DFT results

Formula & Space group & Case & Functional & Formation energy E$_{f}$ [eV] \\
\hline
Hf6NiSe2 & P31m & neutral Ni interstitial, 27-atom cell, from the pure elements & r2SCAN & 1.4 \\